DFT results

## SnMgN2 (P3m1)
GGA-PBEsol results
E_f: -0.34 eV per atom

## ordered Bi2Se1.5Te1.5, 2D slab
WC results
remark: doubtful: it includes the strain energy of another functional's geometry
E_f: -0.27 eV per atom

## ZrBaS3 (P6_3/mmc)
PET-OMat-S (machine-learned potential) results
E_f: -1.77 eV per atom

## Nb4CN3 (Pm-3m)
SevenNet-l3i5 (machine-learned potential) results
E_f: -0.82 eV per atom

## MnP-type IrSi (Pnma)
revTPSS results
remark: doubtful: it includes the strain energy of another functional's geometry
E_f: -0.73 eV per atom
experiment: formation enthalpy = -0.694 eV/atom (298 K)

## SnInTe2 (P4/mmm)
r²SCAN results
E_f: -0.31 eV per atom

## CaZrPb2Si2 (Imm2)
GGA-PBE results
E_f: -0.05 eV per atom

## WMo3S8 (Pmm2)
PET-OMat-S+D3(BJ) (machine-learned potential) results
E_f: -1.00 eV per atom

## Sn2C (P3m1)
GGA-PBEsol results
E_f: 0.60 eV per atom

## WZrNb2Ta2N6 (P-6)
r2SCAN+rVV10 results
remark: doubtful: it includes the strain energy of another functional's geometry
E_f: -1.36 eV per atom

## AlWMo (I4mm)
PET-OMat-S (machine-learned potential) results
E_f: -0.08 eV per atom

## ordered AlP0.5As0.5 (Pmn2_1)
MACE-MPA-0 (machine-learned potential) results
E_f: -0.56 eV per atom

## Cu3S2Se (P-6m2)
GGA-PBEsol results
E_f: -0.20 eV per atom

## SrSc2PbO6 (R32)
WC results
remark: doubtful: it includes the strain energy of another functional's geometry
E_f: -2.78 eV per atom

## InAg3 (Cm)
PET-MAD-S 1.6 (machine-learned potential) results
E_f: 0.01 eV per atom

## CuZrTeO6 (P42nm)
GGA-PBEsol results
E_f: -1.74 eV per atom